Simulation summary

r2SCAN gives the neutral Ge vacancy (next to 3 Ge, 3 Nb, 2 Si and 2 Ti) in TiSiNbGe3 in #5 (36-site supercell) a density of states within about 0.4 eV of the Fermi level of 0.348 states/eV per atom.

vdW-DF-cx predicts that a (100) slab of Ca6GaAl in #139 (film 10.5 angstroms in thickness) has a density of states within about 0.2 eV of the Fermi level of 0.812 states/eV per atom.